First-principles data

Formula	Symmetry	Method	Result
BCoNb	Pnma	r2SCAN	ρ_calc 8.30 g/cm^3; ΔE vs. competing phases 47 meV per atom; E_coh per atom 6.30 eV/atom; N(EF) 0.67 per eV per atom
L12 Pd3Ti	-	r2SCAN	300 K resistivity of 8-nm-wide square nanowires calculated with the r²SCAN functional 53.5 uOhm cm